DFT results

1. spinel CdY2S4 (space group Fd-3m): SCAN theoretical lowest direct bandgap 1.546 eV
2. NiPO3, sheet: WC (remark: not the ground state) ionisation energy 7.24 eV
3. CdHgBeTe3 (space group P3m1), uniaxial strain ∥ [1-100]: +0.75%: RPBE CBM effective mass 0.07 mₑ
4. diindium trioxide (space group P-3m1): RPBE theoretical bandgap energy 0.58 eV; vs experiment: In2O3 (cubic, Ia-3): band gap = 2.8 eV (direct)
5. Na2Zn2CSe (space group P4mm): DFT-PBEsol frequency of the lowest Γ-point optical mode (negative values denote imaginary frequencies) 65.08 1/cm
6. EuRu2BP (space group Cmcm): PBE+U cell volume per atom 15.9 A^3/atom
7. HfSnS4 (space group P-4m2): DFT-PBEsol formation energy per atom -0.90 eV/atom
8. CdBe4Au3 (space group R3): MACE-MPA-0 (machine-learned potential) single-crystal elastic constant C44 50.66 GPa, polycrystalline Poisson's ratio ν (Hill average) 0.369, longitudinal wave speed c_L in a polycrystal 4.190 km/s, transverse elastic wave velocity in the polycrystal 1.908 km/s, Debye temperature (elastic) 270.3 K